| formula | functional | remark | result |
|---|---|---|---|
| amorphous Ge-Te-Ga (39 at.% Te and 15 at.% Ga, balance Ge) | r2SCAN+rVV10 | a learned potential made the glass | density 5.386 g/cm^3; elastic modulus (E) 41.7 GPa; average CN 3.38; average bond length 2.602 Å; formation energy -0.00872 eV atom⁻¹ |
| amorphous (Zr0.64Si0.2Hf0.16)O2 | r2SCAN+rVV10 | a learned potential made the glass | density 5.486 g/cm^3; elastic modulus (E) 127 GPa; mean cation coordination number 5.88; average bond length 2.057 Å; formation energy -3.51 eV atom⁻¹ |
| amorphous Te-Ge (46 at.% Ge, balance Te) | r2SCAN+rVV10 | a learned potential made the glass | density 5.594 g/cm^3; elastic modulus (E) 28.9 GPa; average CN 2.96; average bond length 2.740 Å; formation energy 0.0601 eV atom⁻¹ |
| amorphous Si13.2Al9.8Sr9.8Zr9.8O32.2N25.3 | r2SCAN+rVV10 | a learned potential made the glass | density 3.971 g/cm^3; elastic modulus (E) 111 GPa; mean cation coordination number 5.05; average bond length 2.141 Å; formation energy -2.40 eV atom⁻¹ |
| amorphous Sn65W20Ga15 oxide | r2SCAN+rVV10 | a learned potential made the glass | density 6.427 g/cm^3; elastic modulus (E) 102 GPa; mean cation coordination number 5.61; average bond length 2.006 Å; formation energy -1.87 eV atom⁻¹ |
| amorphous indium tin tungsten oxide (In0.53Sn0.27W0.2O1.935) | r2SCAN+rVV10 | a learned potential made the glass | density 6.857 g/cm^3; elastic modulus (E) 102 GPa; mean cation coordination number 5.67; average bond length 2.071 Å; formation energy -1.90 eV atom⁻¹ |
| amorphous Te-Ge-Si-Sn (19 at.% Ge, 16 at.% Si and 15 at.% Sn, balance Te) | r2SCAN+rVV10 | a learned potential made the glass | density 5.238 g/cm^3; elastic modulus (E) 28.2 GPa; average CN 2.97; average bond length 2.708 Å; formation energy -0.0130 eV atom⁻¹ |
| amorphous Se-Ge-Si (23 at.% Ge and 7 at.% Si, balance Se) | a learned potential | - | density 3.686 g/cm^3; atomic number density 30.02 atoms/nm³; mean coordination number (MCN) 2.604 |